Computed values

Task: estimate the r2SCAN result for TaB (space group Cmcm) (face: (1 1 1), rich: B).
Answer: E_surf of the energetically preferred (111) termination in the B-rich limit 3.30 J/m^2 and work function Φ of the lowest-energy (111) surface termination at the B-rich limit 4.33 eV

Task: estimate the RPBE result for the (110) surface of ZnBeSe2 (space group I-42d).
Answer: energy of hydrogen adsorption with the revised Perdew–Burke–Ernzerhof (RPBE) functional 1.71 eV

Q: What does HSE06 give for BaB₄Se₇ (space group No. 31)?
A: The theoretical band gap E_g is 3.06 eV.

Task: estimate the r2SCAN result for K₂AsH (space group No. 63).
Answer: average volume per atom 31.4 A^3/atom

Q: What does r2SCAN give for Y3Mg2Ru (space group Cmmm)?
A: The formation energy per atom is -0.22 eV atom⁻¹.

Q: What does r2SCAN give for the (332) surface of Zr4CuSi (space group P4/mcc)?
A: The work function is 3.88 eV.

Q: What does a fit to the RPA's screening (on r2SCAN's bands) give for KYP₂O₇ (potassium yttrium pyrophosphate) (space group No. 11)?
A: The range-separation parameter is 1.36 Å⁻¹.

Task: estimate the r2SCAN+rVV10 result for BiLaSb (space group No. 129).
Answer: net magnetization 0.00 μ_B/atom